DFT results

| Formula | System | Method | Remark | ⁶⁹Ga isotropic hyperfine coupling [MHz] | b(⁶⁹Ga) (axial hf term, A∥ = a + 2b) [MHz] |
|---|---|---|---|---|---|
| Ga1 N1 | (Mn_Ga + V_Ga) complex, charge -3, spin 2, about Cs symmetry, nucleus: Ga with 4 N at 1.85 to 1.99 Å, 3.11 Å from the atom with the most spin, mean of 2 alike | PBEsol on HSE06 geometries | may be spin-contaminated; the isotropic part lacks core polarization | 14.3 | 0.88 |